## dried amorphous SiO₂ substrate with exposed, strained silicon sites and 1.4 × 10¹⁴ free OH groups per cm², surface O atom (bonded to 2 Si, and to Hf of the adsorbate; 0.7 Å below the adsorbate-free surface's top heavy atom) beside intact adsorbed Hf(MeCp)2Me(OMe), 0.69 nm⁻² coverage
HSE06 ΔSCF on r2SCAN+rVV10 geometries results
remark: its lab check passed, but had no case like this; one small patch, and a learned potential made the glass; the surface is metastable, as it has a lower form
core-level O 1s binding energy (from the vacuum level of the adsorbate-free surface, calibrated to one measured line): 536.86 eV
core-level O 1s binding-energy shift (relative to the substrate's own line): -1.30 eV